DFT results

Q: What does DFT-r2SCAN give for Hf4TiN4 (I4/m) (remark: the magnetic order is undecided)?
A: The net moment is 0.0 μB/atom.

Q: What does DFT-r2SCAN give for Mg20Ti7O26 (R3m) (remark: the magnetic order is undecided)?
A: The net moment is 0.0 μB/atom.

Task: estimate the DFT-r2SCAN result for BiGaWO6 (P31c).
Answer: bulk modulus 88 GPa

Task: estimate the r2SCAN+rVV10 result for the (201) face of Mg2InO2(BO3) (Pbam) (remark: may be polar).
Answer: surface energy 1.4 J/m2

Task: estimate the DFT-r2SCAN result for LuRuAl (Pnma).
Answer: volume 18 Å³/atom

Q: What does DFT-HSE06 give for BaYZnFeO5 (P4mm)?
A: The calculated least direct gap is 2.28 eV and the density is 6.12 g/cm³.

Task: estimate the DFT-r2SCAN result for Ni6ZnGa5 (P6/mmm).
Answer: energy of formation -0.3 eV/atom

Task: estimate the r2SCAN+rVV10 result for the (0001) surface of Co2Al3Te8 (P-3m1) (no spin).
Answer: surface energy 0.1 J/m2

Q: What does DFT-r2SCAN give for VNi3 (Cmcm)?
A: The energy of formation is -0.2 eV/atom.

Task: estimate the r2SCAN+rVV10 result for BaSrCdTe3 (Pnma).
Answer: density 5.55 g/cm³, energy above competing phases 44 meV/atom and cohesive energy 3.69 eV/atom

Experiment gives MoC (phase not stated) a formation enthalpy of -2 kcal/mol, or -0.0434 eV/atom (298 K).
Task: estimate the DFT-r2SCAN result for molybdenum monocarbide (MoC) (P4_2mc).
Answer: energy of formation -0.1 eV/atom

Q: What does r2SCAN+rVV10 give for KNbTe2 (P31m)?
A: The net moment is 0.0 μB/atom.